Computed values

* substrate-free HfO2 film 4 cation layers thick, cut parallel to the (001) plane of the tetragonal P42/nmc crystal, indices based on a 3.6 × 3.6 × 5.2 Å unit cell, bare surfaces: LDA on r2SCAN+rVV10 geometries (remark: not checked against measurements) bulk energy difference ΔE, parent phase minus monoclinic (P21/c) phase 114.6 meV per cation
* freestanding ZrO2 membrane with (111) faces and 3 cation layers, derived from the polar oIII polymorph (Pca2_1), polar axis along c, bare slab, optimized in-plane lattice constants, areas and face labels from the as-cut cell and its polarization: HSE06 on r2SCAN+rVV10 geometries (remark: not checked against measurements) bulk energy difference ΔE, parent phase minus monoclinic (P21/c) phase 62.7 meV per cation